Calculated properties

Compound & Space group & Functional & Free-carrier plasma frequency [eV] & Fermi velocity v$_F$ (rms) [×10⁵ m/s] & Product of electrical resistivity ρ and carrier mean free path λ [×10⁻¹⁶ Ω m²] & ω$_p$,min [eV] & Largest principal plasma frequency [eV] & ρλ along the most favorable axis [×10⁻¹⁶ Ω m²] \\
\hline
Y$_3$Mg$_3$Rh$_2$Zn & #189 & DFT-r2SCAN & 3.46 & 3.92 & 19.3 & 2.72 & 4.59 & 11.3 \\
SrSc4Mg5 & P4/mmm & DFT-r2SCAN & 2.86 & 3.04 & 20.1 & 2.10 & 3.18 & 16.8 \\
FeCoAl$_{12}$ & #38 & DFT-r2SCAN & 3.48 & 4.51 & 19.8 & 2.92 & 3.78 & 15.7 \\
LuThPt$_2$ & #38 & DFT-r2SCAN & 4.39 & 4.90 & 13.6 & 3.51 & 5.03 & 10.6 \\
Ba$_2$LaB$_{18}$ & #123 & DFT-r2SCAN & 3.15 & 8.20 & 41.6 & 2.16 & 3.55 & 33.4 \\
W2Rh4Pt3 & C2/m & DFT-r2SCAN & 4.28 & 3.38 & 10.1 & 3.16 & 5.09 & 7.39 \\
ordered HfPdAuIn$_{0.5}$Al$_{0.5}$ & #115 & DFT-r2SCAN & 4.92 & 6.34 & 13.8 & 4.66 & 5.05 & 13.4 \\
orthorhombic C2MnY2 & Pnma, no. 62 & DFT-r2SCAN & 2.68 & 4.24 & 29.7 & 1.25 & 3.27 & 20.0 \\
FeNi$_4$Cu$_3$ & #139 & DFT-r2SCAN & 5.51 & 4.78 & 9.72 & 5.44 & 5.67 & 9.63 \\
Mg4RhPdGe2 & P-6m2 & DFT-r2SCAN & 4.77 & 9.46 & 20.7 & 0.89 & 5.81 & 14.0 \\
Pd$_6$AuZn & #12 & DFT-r2SCAN & 4.38 & 3.36 & 11.9 & 3.72 & 4.76 & 9.87 \\
ordered BaZn$_2$In$_{1.5}$Al$_{0.5}$ & #115 & DFT-r2SCAN & 5.05 & 7.75 & 15.4 & 4.29 & 5.39 & 13.3 \\
Sc$_6$Ni$_5$Ir & #65 & DFT-r2SCAN & 5.36 & 5.26 & 9.22 & 5.24 & 5.43 & 8.84 \\
Am$_5$V$_2$O$_{12}$ & #12 & r²SCAN+U & 0.58 & 0.62 & 97.8 & 0.40 & 0.75 & 67.2 \\
Sr$_3$Sc$_2$ZrAs$_6$ & #12 & r²SCAN+rVV10 & 3.16 & 4.87 & 25.6 & 2.47 & 3.46 & 21.4 \\
Ca$_2$Cu$_3$ & #71 & DFT-r2SCAN & 4.85 & 6.13 & 13.6 & 3.90 & 5.66 & 10.7 \\